{"compound": "GeSi7", "space_group": "P-4m2", "method": "GFN1-xTB (tight binding)", "computed smallest direct gap [eV]": 0.503}
{"compound": "SnGe3C4", "space_group": "P3m1", "system": "with the lattice vectors of SnSi3C4", "method": "DFT-LDA", "computed smallest direct gap [eV]": 2.781}
{"compound": "cubic LaAlO3", "space_group": "Pm-3m", "system": "+3.38% shear strain between [001] and [110]", "method": "HSE06@PBE", "computed smallest direct gap [eV]": 5.163, "lab value": "unstrained LaAlO3 (perovskite, R-3c): band gap 5.6 eV"}
{"compound": "NaCuO", "space_group": "I4/mmm", "system": "-1.2% biaxial strain in the (001) plane", "method": "optB86b-vdW", "computed smallest direct gap [eV]": 1.477}
{"compound": "ScAlAs2", "space_group": "P3m1", "system": "at 4 GPa", "method": "r2SCAN meta-GGA", "computed smallest direct gap [eV]": 1.971}
{"compound": "orthorhombic perovskite BTO", "system": "(001) plane strained biaxially by -1.2%", "method": "GW (G0W0 from PBE)", "computed smallest direct gap [eV]": 3.995, "lab value": "unstrained BaTiO3 (P4mm): smallest direct gap 3.05 eV (298 K, optical absorption)"}
{"compound": "InAl2As3", "space_group": "P3m1", "system": "under uniaxial strain of +1.6% in the [0001] direction", "method": "DFT (PBEsol)", "computed smallest direct gap [eV]": 0.654}
{"compound": "1T-SnSe2", "space_group": "P-3m1", "method": "rVV10", "computed smallest direct gap [eV]": 0.657, "lab value": "smallest direct gap 1.62 eV (CdI2 type (C6), direct transition, optical absorption)"}
{"compound": "aluminium chloride", "system": "2D slab, strained +2% along both in-plane axes", "method": "PBE0@PBE", "computed smallest direct gap [eV]": 7.863}
{"compound": "Pb3SnTi2O9", "space_group": "Pm", "method": "DFT-LDA", "computed smallest direct gap [eV]": 2.157}
{"compound": "NaCaAsO4", "space_group": "Pnma", "system": "+4.5% biaxial strain in (001), no Poisson relaxation", "method": "B3LYP", "computed smallest direct gap [eV]": 5.438}
{"compound": "barium chloride", "space_group": "P-62m", "method": "DFT (PBEsol)", "computed smallest direct gap [eV]": 4.409}
{"compound": "SnGeHf2O8", "space_group": "Cmm2", "method": "PBE0", "computed smallest direct gap [eV]": 4.740}
{"compound": "ScInAlN3", "space_group": "P-3m1", "method": "r2SCAN meta-GGA", "computed smallest direct gap [eV]": 1.895}
{"compound": "hafnium orthosilicate", "space_group": "R-3m", "method": "DFT (PBEsol)", "computed smallest direct gap [eV]": 1.695}
{"compound": "sinoite (disilicon dinitride oxide)", "system": "+3% biaxial strain in (001), no Poisson relaxation", "method": "HSE06@PBE", "computed smallest direct gap [eV]": 6.004}